First-principles data

triclinic La2FeSiO6 (space group #2) / SevenNet-l3i5 (machine-learned potential) (remark: not the ground state) / polycrystalline shear modulus in the Voigt-Reuss-Hill approximation: 36.52 GPa / E_Hill: 101.4 GPa / polycrystalline Poisson's ratio ν (Hill average): 0.389 / longitudinal sound speed in the polycrystalline material: 5.548 km s⁻¹ / v_t (polycrystal): 2.365 km s⁻¹ / elastic Debye temperature θ_D: 351.2 K
rhombohedral ScBiAl2O6 (space group #146) / MACE-MPA-0 (machine-learned potential) / polycrystalline shear modulus in the Voigt-Reuss-Hill approximation: 67.97 GPa / E_Hill: 178.4 GPa / elastic stiffness constant C11: 277.4 GPa / elastic stiffness constant C12: 128.2 GPa / elastic stiffness constant C13: 96.23 GPa / elastic stiffness constant C33: 242.2 GPa
Al3As2Sb (space group P3m1) / PET-OMAD-S (machine-learned potential) / polycrystalline shear modulus in the Voigt-Reuss-Hill approximation: 32.74 GPa / E_Hill: 83.22 GPa / elastic stiffness constant C11: 107.6 GPa / elastic stiffness constant C12: 38.18 GPa / elastic stiffness constant C13: 32.99 GPa / elastic stiffness constant C33: 121.4 GPa
LiAuTa2O6 (space group R3) / SevenNet-0+D3(BJ) (machine-learned potential) / polycrystalline shear modulus in the Voigt-Reuss-Hill approximation: 27.03 GPa / E_Hill: 75.22 GPa / elastic stiffness constant C11: 171.9 GPa / elastic stiffness constant C12: 80.68 GPa / elastic stiffness constant C13: 83.71 GPa / elastic stiffness constant C33: 205.2 GPa
SnZr5N8 (space group F-43m) / PET-OMat-S (machine-learned potential) / polycrystalline shear modulus in the Voigt-Reuss-Hill approximation: 80.85 GPa / E_Hill: 211.8 GPa / elastic stiffness constant C11: 264.9 GPa / elastic stiffness constant C12: 146.5 GPa / elastic stiffness constant C44: 99.62 GPa / polycrystalline Poisson's ratio ν (Hill average): 0.310
cubic Au (space group #225) / MACE-MPA-0 (machine-learned potential) / polycrystalline shear modulus in the Voigt-Reuss-Hill approximation: 19.48 GPa / E_Hill: 55.76 GPa / elastic stiffness constant C11: 151.0 GPa / elastic stiffness constant C12: 127.2 GPa / elastic stiffness constant C44: 27.16 GPa [lab value: shear modulus = 28 GPa (fcc, polycrystal), Young's modulus = 80 GPa (fcc, 298 K), C11 = 186 GPa (single crystal, 298 K, adiabatic), C12 = 161 GPa (single crystal, 298 K), C44 = 42 GPa (fcc, 298 K)]
zinc blende ZnO / PBE / polycrystalline shear modulus in the Voigt-Reuss-Hill approximation: 40.01 GPa / E_Hill: 108.7 GPa / elastic stiffness constant C11: 154.4 GPa / elastic stiffness constant C12: 115.1 GPa / elastic stiffness constant C44: 64.11 GPa [lab value: ZnO (hexagonal, P63mc): Young's modulus = 122 GPa (polycrystal, 293 K); ZnO (wurtzite, P63mc): shear modulus = 44 GPa (ceramic)]
InGaP2 (space group P3m1) / PBE / polycrystalline shear modulus in the Voigt-Reuss-Hill approximation: 37.89 GPa / E_Hill: 95.23 GPa / elastic stiffness constant C11: 117.3 GPa / elastic stiffness constant C12: 41.89 GPa / elastic stiffness constant C13: 30.85 GPa
tetragonal RuCuAl4 (space group #97) / PET-OMat-S (machine-learned potential) / polycrystalline shear modulus in the Voigt-Reuss-Hill approximation: 30.26 GPa / E_Hill: 80.08 GPa / elastic stiffness constant C11: 113.0 GPa / elastic stiffness constant C12: 105.3 GPa / elastic stiffness constant C13: 24.65 GPa / elastic stiffness constant C33: 149.2 GPa
cubic Rb2WI6 (space group #225) / PET-OMat-S (machine-learned potential) / polycrystalline shear modulus in the Voigt-Reuss-Hill approximation: 4.70 GPa / E_Hill: 11.90 GPa / elastic stiffness constant C11: 11.92 GPa / elastic stiffness constant C12: 6.76 GPa / elastic stiffness constant C44: 7.02 GPa / polycrystalline Poisson's ratio ν (Hill average): 0.266
orthorhombic Nb3TaSi8 (space group #21) / PET-OMat-S (machine-learned potential) / polycrystalline shear modulus in the Voigt-Reuss-Hill approximation: 123.6 GPa / E_Hill: 299.2 GPa / polycrystalline Poisson's ratio ν (Hill average): 0.210 / longitudinal sound speed in the polycrystalline material: 7.258 km s⁻¹ / v_t (polycrystal): 4.395 km s⁻¹ / elastic Debye temperature θ_D: 589.0 K
cubic LiPdGa2 (space group #225), P = 5 GPa / PET-MAD-S 1.6 (machine-learned potential) / polycrystalline shear modulus in the Voigt-Reuss-Hill approximation: 25.64 GPa / E_Hill: 70.99 GPa / elastic stiffness constant C11: 102.9 GPa / elastic stiffness constant C12: 102.3 GPa / elastic stiffness constant C44: 83.94 GPa / polycrystalline Poisson's ratio ν (Hill average): 0.385
GeSi5C6 (space group P3m1) / GFN1-xTB (tight binding) / polycrystalline shear modulus in the Voigt-Reuss-Hill approximation: 131.1 GPa / E_Hill: 322.1 GPa / elastic stiffness constant C11: 387.3 GPa / elastic stiffness constant C12: 121.7 GPa / elastic stiffness constant C13: 82.98 GPa
tetragonal Y2AsPS8 (space group #119) / SevenNet-l3i5 (machine-learned potential) / polycrystalline shear modulus in the Voigt-Reuss-Hill approximation: 12.67 GPa / E_Hill: 33.92 GPa / elastic stiffness constant C11: 43.19 GPa / elastic stiffness constant C12: 16.83 GPa / elastic stiffness constant C13: 31.47 GPa / elastic stiffness constant C33: 113.4 GPa
cubic HfTi3C4 (space group #215) / PET-OMAD-S (machine-learned potential) / polycrystalline shear modulus in the Voigt-Reuss-Hill approximation: 47.31 GPa / E_Hill: 129.2 GPa / elastic stiffness constant C11: 203.2 GPa / elastic stiffness constant C12: 139.5 GPa / elastic stiffness constant C44: 61.69 GPa / polycrystalline Poisson's ratio ν (Hill average): 0.366
rhombohedral Cd2GaIn3O8 (space group #166) / MACE-MPA-0 (machine-learned potential) / polycrystalline shear modulus in the Voigt-Reuss-Hill approximation: 46.41 GPa / E_Hill: 124.6 GPa / elastic stiffness constant C11: 210.0 GPa / elastic stiffness constant C12: 105.3 GPa / elastic stiffness constant C13: 86.22 GPa / elastic stiffness constant C33: 207.0 GPa